Formula; Symmetry; Functional; Result
hexagonal RhAuZn; P6_3/mmc, No. 194; r2SCAN; "electric field gradient Vzz at Rh 1.77 ×10²¹ V/m²; quadrupole asymmetry parameter for rhodium 0.00; electric field gradient Vzz at Zn 1.02 ×10²¹ V/m²; quadrupole asymmetry parameter for zinc 0.00; unsigned quadrupole coupling constant (QCC) of Zn 3.02 MHz; highest pure quadrupole resonance frequency of zinc 0.906 MHz"
hexagonal Zr3Ti2Au3; P6_3/mcm, No. 193; r2SCAN; "electric field gradient Vzz at Zr -5.17 ×10²¹ V/m²; quadrupole asymmetry parameter for zirconium 0.53; unsigned quadrupole coupling constant (QCC) of Zr 22.0 MHz; highest pure quadrupole resonance frequency of zirconium 6.28 MHz; electric field gradient Vzz at Ti 2.10 ×10²¹ V/m²; quadrupole asymmetry parameter for titanium 0.00"